Simulation summary

CsLiSe3U in #63 by r2SCAN+rVV10 => energy above the ground-state hull 0.0 meV/atom, atomization energy per atom 4.35 eV atom⁻¹, ρ 5.69 g/cm^3, formation energy per atom including spin-orbit coupling -1.598 eV atom⁻¹
RuSbSc in #189 by DFT (r2SCAN) => average QTAIM atomic volume of Sc 11.2 Å³, average QTAIM atomic volume of Ru 20.9 Å³, average QTAIM atomic volume of Sb 24.2 Å³
AgAu3Y2 in #164 by DFT (r2SCAN) => average Y Bader charge 1.80 e, average Ag Bader charge -0.12 e, average Au Bader charge -1.16 e
RuScZr in #12 by DFT (r2SCAN) => perceptual lightness L* 78, a* value 1, b* coordinate in CIELAB colour space 0.00, chroma (C*_ab) 1